Computed values

Q: What does PBE give for orthorhombic WMoO<sub>6</sub> (#25) (at 20 GPa) (remark: doubtful)?
A: The shortest distance from W to its first shell of neighbours is 1.764 Å.